Computed values

formula  space group  system  measured  method  remark  E_vac − E_CBM [eV]
orthorhombic SrAl₄O₇ (strontium dialuminate)  Pmn2₁, #31  (210)-oriented surface, outermost layer O, subsurface Al, from the bulk band edges  -  HSE06  -  4.2
monoclinic CoFS  P2/m, #10  (110)-oriented surface, outermost layer F, subsurface S, from the bulk band edges  -  HSE06  -  3.9
tetragonal CuCr₂O₄ (copper(II) chromite)  I4₁/amd, #141  (101)-oriented surface, outermost layer a half-occupied layer of Cr, subsurface Cu, from the bulk band edges  -  HSE06  -  3.2
orthorhombic Au₂BaGeS₄  C222₁, #20  (011)-oriented surface, outermost layer AuS, subsurface 3 S, from the bulk band edges  -  HSE06  -  4.1
tetragonal OSZn₂  I4̄2d, #122  (101)-oriented surface, outermost layer a half-occupied layer of Zn, subsurface S, from the bulk band edges  -  HSE06  -  4.2
Ba3ScBi3  P21/c  (010) surface, ending in Bi over Ba, half a plane of Ba, half a plane of Ba and ScBi2, from the bulk band edges  -  r²SCAN+rVV10  -  2.3
trigonal Ba₃MnO₉Sn₂  P3̄m1, #164  (101̄0)-oriented surface, outermost layer a half-occupied layer of O, subsurface BaSnO, 2 O and BaSnO, from the bulk band edges  -  r²SCAN+U  -  5.4
trigonal O₆SbScTi  P3̄1c, #163  (0001)-oriented surface, outermost layer a half-occupied layer of Sc, subsurface 3 O, from the bulk band edges  -  HSE06  -  5.1
hexagonal BIn₂O₁₂P₃  P6₃/m, #176  (101̄1)-oriented surface, outermost layer a half-occupied layer of O, subsurface P, from the bulk band edges  -  HSE06  -  3.1
MgZn3O4  Pmn21  (100) surface, ending in Zn2O2 over MgZnO2, from the bulk band edges  -  HSE06  -  4.1
monoclinic GdO₂₄Y₁₅  C2, #5  (110)-oriented surface, outermost layer YO₂, subsurface O, from the bulk band edges  -  HSE06  -  0.3
cubic cadmium(II) sulfide  F4̄3m, #216  (110)-oriented surface, outermost layer CdS, subsurface CdS, from the bulk band edges  CdS (P63mc): electron affinity = 4.5 eV  r2SCAN  -  4.7
orthorhombic CsAlBr₄ (cesium tetrabromoaluminate)  Pnma, #62  (001)-oriented surface, outermost layer Br, subsurface Br and CsBr₂, from the bulk band edges  -  HSE06  -  2.4
tetragonal Cu₂O₂S₂Sr₂Zn  I4/mmm, #139  (103)-oriented surface, outermost layer Sr, subsurface Cu, from the bulk band edges  -  r2SCAN  -  1.6
trigonal As₂Bi₄Se₃  P3̄m1, #164  (0001)-oriented surface, outermost layer Se, subsurface Bi, from the bulk band edges  -  HSE06  -  5.0
rhombohedral F₆NiPb  R3̄, #148  (101̄1)-oriented surface, outermost layer a half-occupied layer of Ni, subsurface F, from the bulk band edges  -  HSE06  -  7.5
orthorhombic AsDyTe  Pnma, #62  (001)-oriented surface, outermost layer Dy, subsurface Te, from the bulk band edges  -  r2SCAN  4f levels left out  4.1
Ba2SrBN3  P4/mmm  (101) surface, ending in half a plane of Sr over Ba, from the bulk band edges  -  HSE06  The ionisation energy lies outside the usual range, so it may be wrong  -0.3
YPtSb  F-43m  (100) surface, ending in half a plane of Pt over YSb, from the bulk band edges  -  r2SCAN  -  3.4
orthorhombic CsCuBr₃ (cesium copper tribromide)  C222₁, #20  (001)-oriented surface, outermost layer a half-occupied layer of CsBr, subsurface Br, from the bulk band edges  -  r²SCAN+rVV10  -  5.6
hexagonal CuLa₃Se₇Sn  P6₃, #173  (101̄0)-oriented surface, outermost layer Se, subsurface Se and La, from the bulk band edges  -  HSE06  -  3.7
tetragonal InO₈P₂Sc  I4̄m2, #119  (110)-oriented surface, outermost layer 2 O, subsurface InP, from the bulk band edges  -  r2SCAN  -  3.6
Sr2ZnO3  Pnma  (100) surface, ending in Sr over O, from the bulk band edges  -  HSE06  -  0.6
tetragonal P₂S₈Zr  P4̄n2, #118  (101)-oriented surface, outermost layer a half-occupied layer of S, subsurface S, from the bulk band edges  -  r²SCAN+rVV10  -  4.5